First-principles data

r2SCAN meta-GGA run on Al2CuLa [Cmcm] finished: K0 = 80 GPa
r2SCAN meta-GGA run on ThB12 [Fm-3m] finished: K0 = 235 GPa
r2SCAN meta-GGA run on InCu4Mn [F-43m] finished: K0 = 126 GPa
r2SCAN meta-GGA run on Cu6AuZn2 [C2/m] finished: K0 = 149 GPa